Simulation summary

According to r2SCAN+rVV10 on rescaled rev-vdW-DF2 geometries, Ga_Mo defect 1.2 Å beneath the Si-terminated hexagonal MoSi2(10-11) surface (structural relaxation displaces gallium from the site) (remark: the same calculation in rev-vdW-DF2 missed its lab check on pure metals) has a substitution energy (Ga taken from gaseous GaH3 minus 3/2 H2, Mo returned to solid Mo) of 0.24 eV and a segregation energy (from the like site 4.6 Å deep, negative if this site is favored) of -2.39 eV.

At the RPBE on rescaled rev-vdW-DF2 geometries level, P in place of one Ir atom 0.6 Å below the Si-terminated IrSi(011) surface (axes b < a < c, P relaxes off the site) (remark: the same calculation in rev-vdW-DF2 missed its lab check on pure metals) shows a substitution energy (P taken from gaseous PH3 minus 3/2 H2, Ir returned to solid Ir) of 1.05 eV.

According to RPBE on rescaled rev-vdW-DF2 geometries, As in place of one Ni atom 2.1 Å below the Al/Ni-terminated NiAl(110) surface (remark: the same calculation in rev-vdW-DF2 missed its lab check on pure metals; metastable, as a structure with a displaced host atom lies lower) has a substitution energy (As taken from gaseous AsH3 minus 3/2 H2, Ni returned to ferromagnetic solid Ni) of 1.67 eV and a segregation energy (from the like site 4.2 Å deep, negative if this site is favored) of -0.58 eV.

According to RPBE on r2SCAN geometries, substitutional Si on the Ta site in amorphous Cu50Ta50 (site average) (remark: not checked against measurements; a learned potential made the glass; only 2 sites gave a value) has a substitution energy (against bulk Si and bulk Ta) of -0.54 eV.

At the r2SCAN+rVV10 on rescaled rev-vdW-DF2 geometries level, Al-terminated RuAl(100) with one Ru atom 1.3 Å below the surface replaced by Zn (remark: the same calculation in rev-vdW-DF2 missed its lab check on pure metals) shows a substitution energy (Zn taken from solid Zn, Ru returned to solid Ru) of 1.25 eV and a segregation energy (from the like site 4.3 Å deep, negative if this site is favored) of 0.96 eV.

At the BEEF-vdW on rescaled rev-vdW-DF2 geometries level, substitutional Cu at a site 4.0 Å below the Rh(110) surface (remark: the same calculation in rev-vdW-DF2 missed its lab check on pure metals) shows a substitution energy (Cu taken from solid Cu, Rh returned to solid Rh) of 0.24 eV and a segregation energy (from the like site 5.2 Å deep, negative if this site is favored) of 0.00 eV.

According to r2SCAN+rVV10 on rescaled rev-vdW-DF2 geometries, Si-terminated NiSi2(111) with one Ni atom 0.7 Å below the surface replaced by Ta (remark: the same calculation in rev-vdW-DF2 missed its lab check on pure metals) has a substitution energy (Ta taken from solid Ta, Ni returned to ferromagnetic solid Ni) of 1.94 eV.

At the PBEsol on r2SCAN geometries level, substitutional Al on the Ti site in amorphous Ti42C17N41 (site average) (remark: not checked against measurements; a learned potential made the glass) shows a substitution energy (against bulk Al and bulk Ti) of 1.81 eV.

According to BEEF-vdW on rescaled rev-vdW-DF2 geometries, I_Si in ZrSi2(021) (Si termination, depth 5.3 Å) (axes c < a < b) (remark: the same calculation in rev-vdW-DF2 missed its lab check on pure metals) has a substitution energy (I taken from gaseous HI minus ½ H2, Si returned to solid Si) of 2.28 eV.

According to rev-vdW-DF2, Si-terminated CoSi2(111) with one Co atom 0.7 Å below the surface replaced by Zr (remark: this method missed its lab check on pure metals; the thin clean slab is slightly more stable with its upper planes slid) has a substitution energy (Zr taken from solid Zr, Co returned to ferromagnetic solid Co) of 0.77 eV.

According to RPBE on rescaled rev-vdW-DF2 geometries, F_Si in PtSi(011) (Si termination, depth 3.1 Å) (cell edges b₀ < a₀ < c₀) (remark: the same calculation in rev-vdW-DF2 missed its lab check on pure metals) has a substitution energy (F taken from gaseous HF minus ½ H2, Si returned to solid Si) of 2.57 eV and a segregation energy (from the like site 5.1 Å deep, negative if this site is favored) of 0.00 eV.

According to BEEF-vdW on rescaled rev-vdW-DF2 geometries, Ni/Si-terminated NiSi(010) with one Si atom 5.0 Å below the surface replaced by Al (cell edges b₀ < a₀ < c₀) (remark: the same calculation in rev-vdW-DF2 missed its lab check on pure metals) has a substitution energy (Al taken from solid Al, Si returned to solid Si) of -0.05 eV.